DFT results

L12 MnPt₃ in Pm3̄m (under biaxial strain of +0.8% in the (110) plane) was studied in DFT-PBEsol, where its calculated E_gap equals 0.0 eV.
Ca2SSe in R-3m was studied in DFT-HSE06, where its calculated E_gap equals 3.1 eV.
Within HISS, BaRh2Zn in C2/m is found to have a calculated E_gap of 0.0 eV.
Within DFT-HSE06, SrPb₅Te₆ in C2/m (+4.5% biaxial strain parallel to (010), zero out-of-plane strain) is found to have a calculated E_gap of 1.6 eV.
Within r²SCAN+rVV10, Ca₄Pt₂FeNiN₂ in I4/mmm (under biaxial strain of +1.6% in the (001) plane) is found to have a calculated E_gap of 0.0 eV.
ordered Mg₀.₂₅Cd₀.₇₅As₂ in C222 was studied in DFT-HSE06, where its calculated E_gap equals 1.2 eV.
Within DFT-HSE06, Al₂NP in P3m1 is found to have a calculated E_gap of 0.6 eV.
Within optB86b-vdW, Mg₂Ge₂PSb₃ in C2 is found to have a calculated E_gap of 0.4 eV.
Within B3PW91, Na₄TlI₅ in Immm is found to have a calculated E_gap of 4.2 eV.
BeCu₂GeTe₄ in I4̄2m was studied in DFT-HSE06 (remark: doubtful), where its calculated E_gap equals 0.4 eV.
Within PBEsol0, Mg₂Si₂P₃As in C2 is found to have a calculated E_gap of 2.5 eV.
Within DFT-r2SCAN, MgScAgNi in F4̄3m (fixed MgScPdNi cell) is found to have a calculated E_gap of 0.0 eV.
ordered Sc₀.₇₅Al₀.₂₅N in Pmmn was studied in DFT-PBEsol, where its calculated E_gap equals 0.2 eV.
InBi (indium bismuthide) in P4/nmm (under biaxial strain of +1.6% in the (001) plane) was studied in r²SCAN-L, where its calculated E_gap equals 0.0 eV.
Within DFT-HSE06, In₂Ga₃P₂Bi₃ in R3m is found to have a calculated E_gap of 0.0 eV.
Within HSEsol, MgAl2O4 spinel in Fd-3m (-4.5% uniaxial strain along [111], other dimensions held) is found to have a calculated E_gap of 7.3 eV.